DFT results

rMS-RPBEl gives NaTbTe$_{2}$ in R$\bar{3}$m, #166 a largest single-site spin moment (m$_{max}$) of 5.732 μB.